Computed values

r2SCAN+rVV10 gives the reaction O-[C4H12NSi]* + HfCp2Cl2 → O-Hf(C5H5)2Cl* + [C4H12NSi]Cl (HfCp2Cl2 = dichlorobis(cyclopentadienyl)hafnium) at a full inhibitor layer of bis(dimethylamino)dimethylsilane (bound by SiMe2(NMe2)2 + H* → SiC4H12N* + C2H7N; 1.7 per nm²), less one molecule per cell, on a-HfO2 with a surface OH coverage of 6.7 per nm² (1.19 nm² cell) (remark: an unconfirmed saddle; one patch of a glass that a learned potential made) a Bader charge of the reacting O atom at the transition state of -1.37 e, a Bader charge of the reacting Si atom at the transition state of 2.98 e, a Bader charge of the reacting Hf atom at the transition state of 2.33 e and a Bader charge of the reacting Cl atom at the transition state of -0.79 e.
r2SCAN+rVV10 gives the reaction C4H12NSi* + NH3 → C4H14N2Si + H* at a full inhibitor layer of bis(dimethylamino)dimethylsilane (bound by SiMe2(NMe2)2 + H* → SiC4H12N* + C2H7N; 2.1 per nm²) on amorphous SiO2 with 4.1 OH per nm² (1.45 nm² cell) (remark: one patch of a glass that a learned potential made; the slab has a lower form) a Bader charge of the reacting O atom at the transition state of -1.60 e, a Bader charge of the reacting Si atom at the transition state of 3.06 e, a Bader charge of the reacting N atom at the transition state of -1.32 e and a Bader charge of the reacting H atom at the transition state of 0.47 e.